Computed values

Crystal	Case	Functional	Remark	Result
Te-substituted InSb (F-43m, 1.56% Te occupancy on the Sb site, 2.3×10²⁰ cm⁻³)	neutral dopants in a periodic supercell, lattice constants fixed at the undoped r2SCAN+rVV10 values, without SOC	LAK on r²SCAN geometries	the same calculation in HSE06 missed its lab check; the sampled k-points may miss some valleys	Fermi energy EF above the valence-band maximum (VBM) 1.102 eV; absorption-edge blueshift 0.801 eV; electron effective mass from the plasma frequency 0.169 m_e; unscreened plasma energy ħω_p 1.36 eV
Zn2SnO4 (P4122) with Sb on 25% of the Sn sites (3.1×10²¹ cm⁻³)	periodic array of neutral dopants, at the undoped r2SCAN lattice, no spin-orbit coupling	LAK on r²SCAN geometries	the same calculation in HSE06 missed its lab check	Fermi energy EF above the valence-band maximum (VBM) 3.807 eV; absorption-edge blueshift 1.542 eV; electron effective mass from the plasma frequency 0.616 m_e; unscreened plasma energy ħω_p 2.63 eV
SrTiO3 in the cubic Pm-3m structure with 3.7% of the Sr atoms replaced by La (6.2×10²⁰ cm⁻³)	periodically repeated neutral dopants, lattice constants fixed at the undoped r2SCAN values, no SOC	LAK on r²SCAN geometries	the same calculation in HSE06 missed its lab check; forms that distort the whole host were lower	Fermi energy EF above the valence-band maximum (VBM) 2.667 eV; electron effective mass from the plasma frequency 0.759 m_e; unscreened plasma energy ħω_p 1.06 eV
GaSb:Se (F-43m, [Se] = 1.1×10²¹ cm⁻³, 6.25% of the Sb sublattice)	neutral dopants in a periodic supercell, lattice constants fixed at the undoped r2SCAN+rVV10 values, without SOC	LAK on r²SCAN geometries	the same calculation in HSE06 missed its lab check; the Fermi level is uncertain; the sampled k-points may miss some valleys	Fermi energy EF above the valence-band maximum (VBM) 1.239 eV; absorption-edge blueshift 0.533 eV
In2O3 in the Ia-3 structure with 3.12% substitution of In by Re (9.5×10²⁰ cm⁻³)	periodically repeated neutral dopants, site with 6 O neighbors and point symmetry -3, r2SCAN lattice constants of the pristine host, no SOC	HSE06 on r²SCAN geometries	this method missed its lab check	Fermi energy EF above the valence-band maximum (VBM) 3.767 eV; absorption-edge blueshift 1.181 eV; electron effective mass from the plasma frequency 0.383 m_e; unscreened plasma energy ħω_p 1.85 eV
ZnO (P63mc) at a doping level of 2.6×10²¹ cm⁻³ (6.25% substitution of Zn by P)	periodic array of neutral dopants, undoped r2SCAN lattice, site symmetry m, no SOC	r2SCAN meta-GGA	the same calculation in HSE06 missed its lab check; the Fermi level is uncertain	Fermi energy EF above the valence-band maximum (VBM) 3.077 eV; absorption-edge blueshift 2.074 eV
Se-substituted AlAs (F-43m, 3.12% Se occupancy on the As site, 6.8×10²⁰ cm⁻³)	periodically repeated neutral dopants, lattice constants fixed at the undoped r2SCAN values, no SOC	HSE06 on r²SCAN geometries	this method missed its lab check	Fermi energy EF above the valence-band maximum (VBM) 2.408 eV; electron effective mass from the plasma frequency 0.394 m_e; unscreened plasma energy ħω_p 1.55 eV
ZnO (space group P6_3mc) doped with 5.9×10²⁰ cm⁻³ of P replacing 1.39% of the Zn atoms	periodic dopant array, charge state q = 0, cell fixed to the undoped r2SCAN lattice, local symmetry 3m, no SOC	TASK on r²SCAN geometries	the same calculation in HSE06 missed its lab check; the Fermi level is uncertain	Fermi energy EF above the valence-band maximum (VBM) 3.306 eV; absorption-edge blueshift 1.424 eV
ZnS in the cubic F-43m structure with 1.56% of the S atoms replaced by I (4.0×10²⁰ cm⁻³)	periodically repeated neutral dopants, lattice constants fixed at the undoped r2SCAN values, no SOC	TASK on r²SCAN geometries	the same calculation in HSE06 missed its lab check	Fermi energy EF above the valence-band maximum (VBM) 4.402 eV; absorption-edge blueshift 0.645 eV; electron effective mass from the plasma frequency 0.403 m_e; unscreened plasma energy ħω_p 1.17 eV
GaSb (F-43m) with Se on 3.12% of the Sb sites (5.5×10²⁰ cm⁻³)	periodic array of neutral dopants, at the undoped r2SCAN+rVV10 lattice, no spin-orbit coupling	r2SCAN meta-GGA	the same calculation in HSE06 missed its lab check; the Fermi level is uncertain; the sampled k-points may miss some valleys	Fermi energy EF above the valence-band maximum (VBM) 0.923 eV; absorption-edge blueshift 0.466 eV
Sb-doped MgZnO2 (Pmc2₁) with 3.12% of the Zn sites replaced by Sb (6.6×10²⁰ cm⁻³)	ordered alloy, neutral dopant supercell, cell not relaxed after doping (undoped r2SCAN lattice), m site, no spin-orbit	LAK on r²SCAN geometries	the same calculation in HSE06 missed its lab check; another form is close in energy, and other methods may prefer it	Fermi energy EF above the valence-band maximum (VBM) 3.672 eV; absorption-edge blueshift 0.823 eV; electron effective mass from the plasma frequency 0.492 m_e; unscreened plasma energy ħω_p 1.36 eV
cubic SrTiO3 (Pm-3m) containing 1.0×10²¹ cm⁻³ substitutional Ce on Sr sites (6.25% site fraction)	periodically repeated neutral dopants, lattice constants fixed at the undoped r2SCAN values, no SOC	r2SCAN meta-GGA	the same calculation in HSE06 missed its lab check; forms that distort the whole host were lower	Fermi energy EF above the valence-band maximum (VBM) 2.556 eV; electron effective mass from the plasma frequency 0.752 m_e; unscreened plasma energy ħω_p 1.39 eV